Calculated properties

Mo3NiPt2 in Pmma by GGA-PBEsol → mean linear thermal expansion coefficient at 300 K (full QHA, PBEsol) 7.3 ×10⁻⁶ K⁻¹, proportion of the positive thermal expansion contribution cancelled by negative-Grüneisen phonons at 300 K in PBEsol 0.00 %